* Co atom dissolved interstitially in amorphous MgAl2O4, charge +3, mean over cells' lowest sites: DFT-r2SCAN (remark: this method missed its lab check; a learned potential made the glass) shortest interatomic distance from Co 1.79 Å